Computed values

the Hf3Al3C5(0001)/Cu(111) interface was studied in r2SCAN+rVV10, where its work of separation equals 3.16 J/m², its shortest distance across equals 2.42 Å and its contact potential equals -1.96 eV.

the t-HfO2(100)/AlGaAs2(100) [zincblende (110)] heterojunction, lattice match 2 was studied in r2SCAN+rVV10 with HSE06 band edges, where its valence offset (film less substrate) equals -4.18 eV and its conduction offset (film less substrate) equals 0.371 eV.

C2/m Ta2Te3(20-1) on Fm-3m Cu(110) was studied in r2SCAN+rVV10, where its work of separation equals 1.19 J/m², its shortest distance across equals 2.54 Å and its contact potential equals 0.299 eV.

GaN covered by Sr0.7Zr0.3O1.3 was studied in r2SCAN with hybrid band edges (remark: a learned potential made the glass), where its hole barrier equals 0.0970 eV.

Within r2SCAN+rVV10 with HSE06 band edges, C2/c Pd5B2(100) on P42/m La2Pd2O5(110) (remark: this method failed a lab check: a barrier's change between two metals on one substrate) is found to have an electron barrier of 0.649 eV and a hole barrier of 2.21 eV.

Fm-3m Al(111) on Fm-3m K2S(110), fit 3 was studied in r2SCAN+rVV10 (remark: this method failed a lab check: work of separation), where its work of separation equals 0.687 J/m².

Within r2SCAN+rVV10 with HSE06 band edges, the Ta(100)/monolayer MoTe2 junction (remark: the sheet didn't stay whole; this method failed a lab check: a barrier's change between two contacts, against spectra) is found to have an electron barrier of 0.617 eV and a hole barrier of 0.759 eV.

orthorhombic BiGaO3 (space group Pcca, no. 54) was studied in HSE, where its least vertical distance from the electrons' band to the next, near its edge, in HSE06, up to 5 eV equals 1.45 eV.